Calculated properties

1. elementary step CHCCHCHCHCCH* + O* → CHCCHCHCHCC* + OH* on Rh(100): rev-vdW-DF2 (remark: not checked against measurements) ΔEr (each adsorbed species calculated separately) 0.21 eV